Simulation summary

Formula	Space group	Functional	Formation energy [eV per atom]
intermetallic TaSn	P2_13	optB88-vdW	0.3